First-principles data

Formula  Symmetry  System  Theory  DOS within ~0.4 eV of EF [states/eV per atom]
intermetallic TaNb₂Ni₂Al₇  Cm  -  optB88-vdW  0.610
C3 N2 Ti6  C2/m  -1% isotropic strain within the (010) plane  HSE06  0.269